Computed values

Task: estimate the r2SCAN meta-GGA result for WC (tungsten carbide) (Fm-3m).
Answer: net moment 0.00 μB/atom

Task: estimate the DFT (PBE) result for TaBeB4 (tantalum beryllium boride) (P6/mmm).
Answer: net moment 0.00 μB/atom

Q: What does r2SCAN meta-GGA give for Na2PtH6 (sodium platinum hydride) (P63mc)?
A: The net moment is 0.00 μB/atom.

Q: What does r2SCAN meta-GGA give for Na2ZnF4 (Pbca)?
A: The net moment is 0.00 μB/atom.

Task: estimate the r2SCAN meta-GGA result for Sr3YRhO6 (strontium yttrium rhodium oxide) (R-3c).
Answer: net moment 0.00 μB/atom

Q: What does r2SCAN+rVV10 give for Ba3Sc2O5Cl2 (I4/mmm)?
A: The net moment is 0.00 μB/atom.

Q: What does r2SCAN meta-GGA give for Ca4OF6 (P42/nmc)?
A: The net moment is 0.00 μB/atom.

Task: estimate the r2SCAN+rVV10 result for BaAl2ThN4 (barium aluminum thorium nitride) (P21).
Answer: net moment 0.00 μB/atom

Q: What does r2SCAN meta-GGA give for Np2NiB2N2 (P-4m2)?
A: The net moment is 0.00 μB/atom.

Q: What does r2SCAN meta-GGA give for KTl3UO5 (potassium thallium uranium oxide) (P21/m)?
A: The net moment is 0.00 μB/atom.

Q: What does r2SCAN+rVV10 give for LuPtTe (lutetium platinum telluride) (P4/nmm)?
A: The net moment is 0.00 μB/atom.

Q: What does r2SCAN meta-GGA give for RbK2GdV2O8 (P-3m1) (remark: the magnetic order is undecided)?
A: The net moment is 0.50 μB/atom.

Task: estimate the r2SCAN+rVV10 result for Li3ErCl6 (lithium erbium chloride) (P321) (remark: 4f moments left out).
Answer: net moment 0.00 μB/atom

Task: estimate the r2SCAN meta-GGA result for WAlB (Cmcm).
Answer: net moment 0.00 μB/atom

Q: What does r2SCAN+rVV10 give for MgI (magnesium iodide) (P-3m1)?
A: The net moment is 0.00 μB/atom.

Q: What does r2SCAN+rVV10 give for LiPO3 (P31)?
A: The net moment is 0.00 μB/atom.

Task: estimate the r2SCAN meta-GGA result for Rh2Ir2Pt (C2/m).
Answer: net moment 0.00 μB/atom

Task: estimate the HSE06+D3 result for FrSbO3 (Fd-3m).
Answer: net moment 0.00 μB/atom

Task: estimate the r2SCAN meta-GGA result for PbSb2O6-type CaSb2O6.
Answer: net moment 0.00 μB/atom

Q: What does r2SCAN meta-GGA give for CuI (copper iodide) (R3m)?
A: The net moment is 0.00 μB/atom.

Q: What does r2SCAN+rVV10 give for In2O3 (indium oxide) (P-3m1)?
A: The net moment is 0.00 μB/atom.

Task: estimate the r2SCAN+rVV10 result for intermetallic Na4Pd9Pb3 (Pm-3m).
Answer: net moment 0.00 μB/atom

Task: estimate the r2SCAN+rVV10 result for Ba2BiAlO6 (barium bismuth aluminum oxide) (Fm-3m).
Answer: net moment 0.00 μB/atom

Q: What does r2SCAN meta-GGA give for LuSb2O4Cl (P4/mmm)?
A: The net moment is 0.00 μB/atom.

Task: estimate the r2SCAN+rVV10 result for intermetallic BaAuAl (P63/mmc) (remark: the magnetic order is undecided).
Answer: net moment 0.00 μB/atom

Task: estimate the r2SCAN meta-GGA result for Y2Pt2O7 (Fd-3m).
Answer: net moment 0.00 μB/atom

Task: estimate the r2SCAN meta-GGA result for Ru5Ir3B4 (ruthenium iridium boride) (R3m).
Answer: net moment 0.00 μB/atom

Q: What does DFT (PBEsol) give for NdNi2As2 (neodymium nickel arsenide) (Pnma) (remark: 4f moments left out)?
A: The net moment is 0.00 μB/atom.

Q: What does vdW-DF-cx give for Hf2Br6Cl (P-1)?
A: The net moment is 0.00 μB/atom.

Q: What does r2SCAN meta-GGA give for ErCu2Si2 (erbium copper silicide) (I4/mmm) (remark: 4f moments left out)?
A: The net moment is 0.00 μB/atom.

Q: What does r2SCAN meta-GGA give for K2LiCuF4 (potassium lithium copper fluoride) (P4/mmm)?
A: The net moment is 0.00 μB/atom.

Task: estimate the r2SCAN meta-GGA result for CuS2 (copper sulfide) (Pnnm).
Answer: net moment 0.00 μB/atom